Simulation summary

Q: What does r²SCAN+rVV10 give for initially bare hexagonal La2O3(0001) after adsorption of 7.5 HCl per nm² (periodic surface cell, 1.20 nm² in area) (remark: a rebuilt layer, which a real surface needn't reach)?
A: The mean Bader charge before the modification (surface La bonded to 1 Cl of the added atoms) is 2.08 e, the mean Bader charge after the modification (surface La bonded to 1 Cl of the added atoms) is 2.14 e, the mean length of the intact back bonds to O before the modification (surface La bonded to 1 Cl of the added atoms) is 2.471 Å and the mean length of the intact back bonds to O after the modification (surface La bonded to 1 Cl of the added atoms) is 2.462 Å.

Task: estimate the r²SCAN+rVV10 result for Cl adsorbed on clean Ge(100)-p(2×2) with tilted dimers, 7.8 atoms/nm² (periodic surface cell, 1.28 nm² in area) (remark: a rebuilt layer, which a real surface needn't reach).
Answer: mean Bader charge before the modification (surface Ge bonded to 1 Cl of the added atoms) 0.01 e, mean Bader charge after the modification (surface Ge bonded to 1 Cl of the added atoms) 0.43 e, mean length of the intact back bonds to Ge before the modification (surface Ge bonded to 1 Cl of the added atoms) 2.490 Å and mean length of the intact back bonds to Ge after the modification (surface Ge bonded to 1 Cl of the added atoms) 2.483 Å

Q: What does r²SCAN+rVV10 give for restructured pre-fluorinated monoclinic HfO2(-111) carrying F, following adsorption of 3.1 HF molecules per nm² (periodic surface cell, 1.31 nm² in area) (remark: a rebuilt layer, which a real surface needn't reach)?
A: The mean Bader charge before the modification (surface Hf bonded to 1 F of the added atoms) is 2.79 e, the mean Bader charge after the modification (surface Hf bonded to 1 F of the added atoms) is 2.82 e, the mean length of the intact back bonds to F, O before the modification (surface Hf bonded to 1 F of the added atoms) is 2.151 Å and the mean length of the intact back bonds to F, O after the modification (surface Hf bonded to 1 F of the added atoms) is 2.151 Å.

Q: What does r²SCAN+rVV10 give for initially bare tetragonal SrTiO3(001), SrO-ended, after replacing 9.9 O per nm² by S (periodic surface cell, 1.21 nm² in area) (remark: the slab may be too thin; this coverage is unstable against its neighbours, or a lower structure was missed)?
A: The mean Bader charge before the modification (surface Ti bonded to 1 S of the added atoms) is 2.32 e, the mean Bader charge after the modification (surface Ti bonded to 1 S of the added atoms) is 2.25 e, the mean length of the intact back bonds to O before the modification (surface Ti bonded to 1 S of the added atoms) is 1.950 Å and the mean length of the intact back bonds to O after the modification (surface Ti bonded to 1 S of the added atoms) is 1.959 Å.

Task: estimate the r²SCAN+rVV10 result for α-Al2O3(1-102) following HBr adsorption on the bare surface to θ = 8.2 nm⁻² (periodic surface cell, 1.22 nm² in area) (remark: a rebuilt layer, which a real surface needn't reach).
Answer: mean Bader charge before the modification (lifted surface O bonded to 1 H of the added atoms) -1.70 e, mean Bader charge after the modification (lifted surface O bonded to 1 H of the added atoms) -1.55 e, mean length of the intact back bonds to Al before the modification (lifted surface O bonded to 1 H of the added atoms) 1.800 Å and mean length of the intact back bonds to Al after the modification (lifted surface O bonded to 1 H of the added atoms) 1.825 Å

Q: What does r²SCAN+rVV10 give for 4H-polytype SiC(0001) with a single H on each top Si atom, after it has adsorbed 6.1 HF per nm² (periodic surface cell, 0.98 nm² in area) (remark: a rebuilt layer, which a real surface needn't reach; on the hexagonally stacked one of this polytype's two terraces)?
A: The mean Bader charge before the modification (surface Si bonded to 1 F of the added atoms) is 2.87 e, the mean Bader charge after the modification (surface Si bonded to 1 F of the added atoms) is 3.06 e, the mean length of the intact back bonds to C before the modification (surface Si bonded to 1 F of the added atoms) is 1.879 Å and the mean length of the intact back bonds to C after the modification (surface Si bonded to 1 F of the added atoms) is 1.854 Å.

Q: What does r²SCAN+rVV10 give for initially clean In0.5Ga0.5As(110) after adsorption of 5.5 Cl atoms per nm² (periodic surface cell, 1.46 nm² in area) (remark: a rebuilt layer, which a real surface needn't reach; the alloy is an ordered stand-in)?
A: The mean Bader charge before the modification (lifted surface In bonded to 2 Cl of the added atoms) is 0.74 e, the mean Bader charge after the modification (lifted surface In bonded to 2 Cl of the added atoms) is 1.17 e, the mean length of the intact back bonds to As before the modification (lifted surface In bonded to 2 Cl of the added atoms) is 2.603 Å and the mean length of the intact back bonds to As after the modification (lifted surface In bonded to 2 Cl of the added atoms) is 2.679 Å.

Task: estimate the r²SCAN+rVV10 result for the clean Nb(110) surface after uptake of 3.3 N atoms/nm² (periodic surface cell, 0.92 nm² in area).
Answer: mean Bader charge before the modification (surface Nb bonded to 1 N of the added atoms) 0.00 e, mean Bader charge after the modification (surface Nb bonded to 1 N of the added atoms) 0.32 e, mean length of the intact back bonds to Nb before the modification (surface Nb bonded to 1 N of the added atoms) 2.832 Å and mean length of the intact back bonds to Nb after the modification (surface Nb bonded to 1 N of the added atoms) 2.881 Å

Task: estimate the r²SCAN+rVV10 result for the fluorinated anatase TiO2 (101) surface bearing 5.2 terminal F/nm² and 5.2 bridging F/nm², after 5.2 O/nm² were each substituted by 2 F (periodic surface cell, 1.16 nm² in area) (remark: a rebuilt layer, which a real surface needn't reach).
Answer: mean Bader charge before the modification (lifted surface Ti bonded to 1 F of the added atoms) 2.38 e, mean Bader charge after the modification (lifted surface Ti bonded to 1 F of the added atoms) 2.44 e, mean length of the intact back bonds to F, O before the modification (lifted surface Ti bonded to 1 F of the added atoms) 1.948 Å and mean length of the intact back bonds to F, O after the modification (lifted surface Ti bonded to 1 F of the added atoms) 1.983 Å

Q: What does r²SCAN+rVV10 give for the AlN(0001) surface precovered with 3/4 ML OH and 1/4 ML H2O atop Al, with 4.0 HF per nm² then adsorbed (periodic surface cell, 1.00 nm² in area) (remark: a rebuilt layer, which a real surface needn't reach; the polar slab has an unscreened field; the starting surface has a lower form)?
A: The mean Bader charge before the modification (surface Al bonded to 1 F of the added atoms) is 2.52 e, the mean Bader charge after the modification (surface Al bonded to 1 F of the added atoms) is 2.53 e, the mean length of the intact back bonds to N before the modification (surface Al bonded to 1 F of the added atoms) is 1.895 Å and the mean length of the intact back bonds to N after the modification (surface Al bonded to 1 F of the added atoms) is 1.876 Å.

Task: estimate the r²SCAN+rVV10 result for a rearranged form of bare monoclinic ZrO2(001), after adsorbing 2.8 HBr per nm² (1.07 nm² cell) (remark: a rebuilt layer, which a real surface needn't reach).
Answer: mean Bader charge before the modification (surface O bonded to 1 H of the added atoms) -1.25 e, mean Bader charge after the modification (surface O bonded to 1 H of the added atoms) -1.31 e, mean length of the intact back bonds to Zr before the modification (surface O bonded to 1 H of the added atoms) 1.987 Å and mean length of the intact back bonds to Zr after the modification (surface O bonded to 1 H of the added atoms) 2.156 Å

Task: estimate the r²SCAN+rVV10 result for GaN(0001), with three F for every four top Ga atoms, after adsorbing 1.0 HF per nm² (1.05 nm² cell) (remark: the polar slab has an unscreened field).
Answer: mean Bader charge before the modification (surface F bonded to 1 H of the added atoms) -0.75 e and mean Bader charge after the modification (surface F bonded to 1 H of the added atoms) -0.75 e